crystal  symmetry  case  functional  remark  mean Fermi velocity vF [×10⁵ m/s]
tetragonal Hg₂Na₃  P4₂/mnm, No. 136  r2SCAN-optimized geometry  DFT-HSE06  -  7.02
Heusler ScPd2Sn  Fm-3m  r2SCAN structure  r²SCAN + spin-orbit coupling  -  5.78
orthorhombic SrZn₅  Pnma, No. 62  r²SCAN geometry, b < c < a setting  LAK  -  5.69
tetragonal B₂Co₂La  I4/mmm, No. 139  r2SCAN-optimized geometry  r²SCAN + spin-orbit coupling  -  4.36
hexagonal Co₆Ge₆Li  P6/mmm, No. 191  r2SCAN-optimized geometry  LAK  -  4.93
La2IrIn8  P4/mmm  r2SCAN structure  DFT-HSE06  -  8.59
hexagonal GaPtZr  P6̄2m, No. 189  r2SCAN-optimized geometry  DFT-HSE06  -  6.92
tetragonal NbRu  -  r2SCAN-optimized geometry  DFT-PBEsol  the lattice has imaginary phonons at 295 K in one or more functionals  5.39
orthorhombic Ge₅Ir₃Y₂  Ibam, No. 72  structure optimized with r2SCAN, axes chosen so that b > a > c  r²SCAN + spin-orbit coupling  -  3.29
tetragonal CoGa₈Lu₂  P4/mmm, No. 123  r2SCAN-optimized geometry  DFT-HSE06  -  9.01
B1 SbSc  -  r2SCAN-optimized geometry  DFT-HSE06  without dispersion, so weakly bound layers or chains may lie too far apart  7.88
tetragonal As₂CuY  P4/nmm, No. 129  r2SCAN-optimized geometry  LAK  -  11.9
monoclinic Nb₇P₄  C2/m, No. 12  r²SCAN geometry, b < c < a setting  r²SCAN + spin-orbit coupling  -  2.98
cubic Br₆Rb₂Sb  Fm3̄m, No. 225  r2SCAN-optimized geometry  LAK  without dispersion, so weakly bound layers or chains may lie too far apart  2.80
tetragonal Hf₄NiP  P4/mcc, No. 124  r2SCAN-optimized geometry  DFT-r2SCAN  -  3.26
hexagonal B₄Ir₃Sc  P6₃/m, No. 176  r2SCAN-optimized geometry  DFT-r2SCAN  -  4.38